[r2SCAN meta-GGA] ordered Mg₀.₈Cd₀.₂Se [Cmc2₁], (1 1 0)-oriented surface: surface energy = 0.5 J/m²